DFT results

Compound & Space group & Case & Functional & Remark & Formation energy (EF = Eg/2) [eV] \\
\hline
Na3AgO2 & Ibam & Na on Ag's site, in the growth that favours it most & r2SCAN with HSE06 band edges & - & 0.31 \\
Y2Mo3O12 & P-421m & O vacancy, site 8f at 0.04 0.81 0.1, in the growth that favours it most & r2SCAN with HSE06 band edges & further charges may be stable & 0.57 \\
Al2GaN3 & Cm, #8 & vacant gallium site, lattice site 2a (0.33 0 0.66), growth environment most favourable for its incorporation & r2SCAN with HSE06 band edges & - & 6.74 \\
BaSbO(BO3) & Pnma & Be on B's site, in the growth that favours it most & r2SCAN with HSE06 band edges & - & 0.84 \\
1T-ZrS2 & - & lithium in an interstitial position, growth conditions giving the lowest defect formation energy & r2SCAN+rVV10 with HSE06 band edges & - & -0.55 \\
LiNbO3-type TiZnO3 & - & zinc antisite on the titanium site, growth conditions giving the lowest defect formation energy & r2SCAN with HSE06 band edges & - & 0.57 \\
MoSeS & P-6m2, #187 & selenium antisite on the molybdenum site, lattice site 1a (0 0 0), growth environment most favourable for its incorporation & r2SCAN+rVV10 with HSE06 band edges & further charges may be stable & 3.67 \\
Bi2CaO4 & C2/c, #15 & vacant bismuth site, 8f site at (0.08, 0.26, 0.99), most favorable growth conditions for the defect & r2SCAN with HSE06 band edges & further charges may be stable & 2.97 \\